First-principles data

Compound  Space group  System  Method  Remark  Result
Nb1 S3 Se3 Sn2  P3m1  -1.5% equibiaxial strain in (0001)  rev-vdW-DF2  -  density of states at the Fermi level 0.318 states/eV per atom; E(ε) − E(0) 4.589 meV per atom; average in-plane normal stress (+ tensile, − compressive) -2.213 GPa
Fe1 Mn6 Ni1  Pm-3  -  DFT (r2SCAN)  doubtful  K0 303 GPa
Al1 N4 Sc1 Y2  Pmm2  -  DFT (PBE)  -  volume 14.5 Å³/atom
orthorhombic zinc silicon nitride  Pna2_1  external pressure of 5 GPa  DFT (r2SCAN)  -  volume 10.1 Å³/atom
Ge1 Pt2  P6_3/mmc  at the lattice parameters of Ni2Ge  DFT (PBE)  -  density of states N(E) averaged over approximately EF ± 0.2 eV 0.438 states/eV per atom
TaTi3Si3Ge  Pm  -  DFT (PBEsol)  -  mean Ta-site bond distance (CN = 7) 2.656 Å
B2 CoTi  -  -  DFT (PBE)  -  total magnetic moment per atom 0.42 μB per atom
Y2Sc3N5  R-3m  -  DFT (PBEsol)  -  lattice parameter a 3.273 Å; c 40.06 Å; density 5.131 g/cm³; average nearest-neighbour interatomic distance 2.295 Å